formula; space group; system; functional; result
rock salt TaC; Fm-3m; uniaxial strain ∥ [001]: +3%; PET-MAD-S 1.6 (machine-learned potential); "energy relative to the unstrained cell 16.27 meV/atom; uniaxial stress, positive in tension 14.95 GPa"
IrTi7Si8; Pm; (001) in-plane biaxial strain of +0.5%; DFT-PBEsol; "lattice constant a 4.965 Å; lattice constant b 3.707 Å; lattice constant c 12.53 Å; density 5.417 g/cm³; mean distance to the nearest neighbour 2.476 Å; shortest distance from Ti to its first shell of neighbours 2.504 Å"
HfWS4; P-6m2; with the lattice vectors of WVS4; PBE+D3(BJ); density of states within about 0.2 eV of the Fermi level 0.166 states/eV per atom
ordered Zn0.5Cd0.5Se; P3m1; under biaxial strain of +3.6% in the (0001) plane, other dimensions fixed; DFT-r2SCAN; mean electron effective mass 0.10 electron masses